compound & system & functional & remark & surface stress along the cell's 5.06 Å edge (positive if tensile) [N/m] & surface stress perpendicular to the cell's 5.06 Å edge (positive if tensile) [N/m] & magnitude of the shear surface stress along the cell's 5.06 Å edge [N/m] \\
\hline
t-Hf$_{0.5}$Zr$_{0.5}$O$_2$ (001) slab in vacuum (P42/nmc, 12 cation layers) & clean slab, Hf and Zr on alternating planes, indexed to a 3.6 × 3.6 × 5.2 Å bulk cell & r2SCAN+rVV10 & not checked against measurements & 2.02 & 2.11 & 6.04 \\